Simulation summary

Compound, System, Functional, Remark, Initial-state Ga 1s binding-energy shift (relative to its element's mean in the defect-free film) [eV], Initial-state Ga 1s binding-energy shift (relative to the same atom without the defect) [eV]
amorphous In-Ga-Zn oxide (In:Ga:Zn = 1:4:1), "Ga atom (bonded to 4 O; 3.38 Å from the defect) at an O vacancy holding one H (charge -1; as H on metal; the missing O was bonded to 3 Ga; nearest metals Ga at 1.6 Å, Ga at 1.7 Å, Ga at 2.1 Å, Ga at 3.4 Å and Ga at 3.5 Å)", r²SCAN, "not checked against measurements; a learned potential made the glass; metals trap two of the electrons, and in HSE06 such forms are almost never as stable as charge +1; without the cell's charged background, about 0.2 eV higher per unit of positive charge; with the core hole its sign may differ", 0.07, 0.01
amorphous Ga2O3, "Ga atom (neighbours O at 1.80, 1.84, 1.85 and 1.94 Å; nearest metal Ga at 2.96 Å; 2.4 Å from the defect) at interstitial H (charge +1; as a hydroxyl; nearest metals Ga at 2.3 Å, Ga at 2.4 Å, Ga at 2.4 Å, Ga at 2.5 Å and Ga at 2.9 Å)", r²SCAN, "not checked against measurements; a learned potential made the glass; without the cell's charged background, about 0.2 eV higher per unit of positive charge; with the core hole its sign may differ", 0.00, 0.52
a-Ga-Zn-O (cation ratio Ga:Zn = 5:1), "Ga atom (bonded to 4 O; 2.86 Å from the defect) at interstitial H (charge -1; as H on metal; nearest metals Ga at 1.5 Å, Ga at 2.5 Å, Ga at 2.8 Å, Ga at 2.9 Å and Ga at 2.9 Å)", r²SCAN, "not checked against measurements; a learned potential made the glass; usually not the lowest form at this charge; includes a lasting rearrangement of the glass; without the cell's charged background, about 0.2 eV higher per unit of positive charge; with the core hole its sign may differ", 0.15, -0.11
a-Ga-Zn-O (cation ratio Ga:Zn = 1:2), "Ga atom (with a share of the trapped electrons; neighbours O at 1.86, 1.93 and 2.00 Å; nearest metal Zn at 2.60 Å; 1.72 Å from the defect) at an O vacancy (charge 0; the missing O was bonded to 1 Ga and 3 Zn; nearest metals Zn at 1.5 Å, Ga at 1.7 Å, Zn at 2.2 Å, Zn at 2.2 Å and Zn at 3.3 Å)", r²SCAN, not checked against measurements; a learned potential made the glass; with the core hole its sign may differ, 0.22, -0.06